DFT results

| crystal | system | method | remark | bond length C-H [Å] | bond length C-C [Å] | bond length C-N [Å] | height above the adsorbate-free surface's top heavy atom [Å] |
|---|---|---|---|---|---|---|---|
| dried amorphous SiO$_2$ surface with strained, exposed Si and a free OH density of 1.4 nm⁻² | C atom (bonded to H, C and N; one of 2 alike) of intact adsorbed 1,3-dimethylimidazol-2-ylidene, coverage 0.69 × 10¹⁴ cm⁻² | r2SCAN+rVV10 | one small patch, and a learned potential made the glass; the surface is metastable, as it has a lower form | 1.08 | 1.36 | 1.37 | 2.2 |